Calculated properties

DD-RSH-CAM with spin-orbit coupling predicts that W<sub>3</sub>Cl<sub>2</sub>F<sub>14</sub> (P-1, No. 2) has a calculated E<sub>g</sub>^dir − E<sub>g</sub> (DD-RSH-CAM) of 0.04 eV. DD-RSH-CAM with spin-orbit coupling predicts that Hf<sub>3</sub>CO<sub>4</sub> (Pnma, No. 62) has a calculated E<sub>g</sub>^dir − E<sub>g</sub> (DD-RSH-CAM) of 0.00 eV. DD-RSH-CAM with spin-orbit coupling predicts that BeGaAlGeN4 (I-4) has a calculated E<sub>g</sub>^dir − E<sub>g</sub> (DD-RSH-CAM) of 0.00 eV. DD-RSH-CAM with spin-orbit coupling predicts that SrCaO2 (R-3m) has a calculated E<sub>g</sub>^dir − E<sub>g</sub> (DD-RSH-CAM) of 0.25 eV.